DFT results

1. monoclinic MgZnHf4In6 intermetallic [C2/m]: r2SCAN+SOC (remark: doubtful: it includes the strain energy of another functional's geometry) mixing enthalpy with respect to Cmmm MgHf2In3 and Cmmm ZnHf2In3 4.285 meV per atom